[GGA-PBE] MnCd (space group Pm-3m): mean nearest-neighbour (NN) spacing = 2.846 Å, unit cell dimension a = 3.286 Å, mean Cd-site bond distance (CN = 8) = 2.846 Å
[GGA-PBEsol] V2WTiO8 (space group Pm), on the lattice of Hf2WTiO8: mean nearest-neighbour (NN) spacing = 1.922 Å, mean V-site bond distance (CN = 6) = 2.050 Å
[GGA-PBEsol] Sn2PbSi (space group R3m), on the lattice of Sn2GeSi: mean nearest-neighbour (NN) spacing = 2.578 Å, mean Pb-site bond distance (CN = 4) = 2.666 Å
[rev-vdW-DF2] MoTiTe4 (space group P-3m1), on the lattice of HfTiTe4: mean nearest-neighbour (NN) spacing = 2.794 Å, mean Mo-site bond distance (CN = 6) = 2.795 Å
[GGA-PBE] Y2InGa5 (space group I4/mmm), on the lattice of Y2Al5In: mean nearest-neighbour (NN) spacing = 3.055 Å, mean Ga-site bond distance (CN = 12) = 3.061 Å
[GGA-PBEsol] ScAl2 (space group Fd-3m), on the lattice of ErAl2: mean nearest-neighbour (NN) spacing = 2.913 Å, mean Sc-site bond distance (CN = 16) = 3.266 Å
[GGA-PBEsol] SnSc2Te4, 2D sheet: mean nearest-neighbour (NN) spacing = 2.927 Å, thickness between the outermost atoms = 10.56 Å, unit cell dimension a = 4.179 Å, mean Sc-site bond distance (CN = 6) = 2.933 Å
[GGA-PBEsol] NiSi (space group P2_13), on the lattice of RuSi: mean nearest-neighbour (NN) spacing = 2.397 Å, mean Ni-site bond distance (CN = 13) = 2.683 Å
[PBE+D3(BJ)] Ga4Se3S (space group P3m1), +3.6% shear strain between [11-20] and [0001]: mean nearest-neighbour (NN) spacing = 2.442 Å, shortest Ga–X distance (X in the first shell) = 2.391 Å, first-shell Ga bond distance (max.) = 2.474 Å
[r2SCAN+D3(BJ)] Ge2Si5C5 (space group Cm), +3.38% shear strain between [010] and [100]: mean nearest-neighbour (NN) spacing = 1.827 Å, shortest Ge–X distance (X in the first shell) = 1.896 Å, first-shell Ge bond distance (max.) = 2.967 Å
[r²SCAN] VGeSi (space group Fdd2), on the lattice of MoGeSi: mean nearest-neighbour (NN) spacing = 2.568 Å, mean V-site bond distance (CN = 10) = 2.680 Å
[GGA-PBE] Co2GeSi (space group P21), +1.8% shear strain between [010] and [100]: mean nearest-neighbour (NN) spacing = 2.337 Å, shortest Co–X distance (X in the first shell) = 2.307 Å, first-shell Co bond distance (max.) = 2.847 Å